Simulation summary

MnPt₂Se₆ [P-31m]
functional: r2SCAN+rVV10
calculated minimum vertical gap of the isolated monolayer minus its band gap: 0.09 eV
monolayer ionization potential: 5.71 eV
vacuum level difference across the freestanding monolayer: 0.00 eV
calculated band gap increase from bulk to freestanding monolayer: 0.93 eV
net sheet magnetisation of a free-standing layer: 8.8 μB per nm²

GeS2 [P63mc]
functional: vdW-DF-cx
calculated minimum vertical gap of the isolated monolayer minus its band gap: 0.47 eV
monolayer ionization potential: 6.44 eV
vacuum level difference across the freestanding monolayer: 0.00 eV
calculated band gap increase from bulk to freestanding monolayer: 0.29 eV
net sheet magnetisation of a free-standing layer: 0 μB per nm²

moncheite (platinum ditelluride)
functional: r2SCAN+rVV10
calculated minimum vertical gap of the isolated monolayer minus its band gap: 0.54 eV
monolayer ionization potential: 4.91 eV
vacuum level difference across the freestanding monolayer: 0.00 eV
calculated band gap increase from bulk to freestanding monolayer: 0.78 eV
net sheet magnetisation of a free-standing layer: 0 μB per nm²

Sb₂TeSe₂ [R-3m], orbitals: Sb Se Te
functional: r2SCAN+D4
calculated minimum vertical gap of the isolated monolayer minus its band gap: 0.10 eV
monolayer ionization potential: 5.62 eV
vacuum level difference across the freestanding monolayer: 0.00 eV
calculated band gap increase from bulk to freestanding monolayer: 0.47 eV
net sheet magnetisation of a free-standing layer: 0 μB per nm²

GeTe₂ (germanium ditelluride) [P2₁/c]
functional: r2SCAN+rVV10
calculated minimum vertical gap of the isolated monolayer minus its band gap: 0.00 eV
monolayer ionization potential: 5.26 eV
vacuum level difference across the freestanding monolayer: 0.00 eV
calculated band gap increase from bulk to freestanding monolayer: 0.43 eV
net sheet magnetisation of a free-standing layer: 0 μB per nm²

ε-molybdenum(VI) oxide
functional: r2SCAN+rVV10
calculated minimum vertical gap of the isolated monolayer minus its band gap: 0.90 eV
monolayer ionization potential: 8.86 eV
vacuum level difference across the freestanding monolayer: 0.00 eV
calculated band gap increase from bulk to freestanding monolayer: -0.11 eV
net sheet magnetisation of a free-standing layer: 0 μB per nm²

BN [Fmm2]
functional: r2SCAN+D3
calculated minimum vertical gap of the isolated monolayer minus its band gap: 0.12 eV
monolayer ionization potential: 6.03 eV
vacuum level difference across the freestanding monolayer: 0.00 eV
calculated band gap increase from bulk to freestanding monolayer: 1.28 eV
net sheet magnetisation of a free-standing layer: 0 μB per nm²

Bi₂Te₃ (bismuth telluride) [R-3m]
functional: r2SCAN+D3
calculated minimum vertical gap of the isolated monolayer minus its band gap: 0.19 eV
monolayer ionization potential: 5.61 eV
vacuum level difference across the freestanding monolayer: 0.00 eV
calculated band gap increase from bulk to freestanding monolayer: 0.59 eV
net sheet magnetisation of a free-standing layer: 0 μB per nm²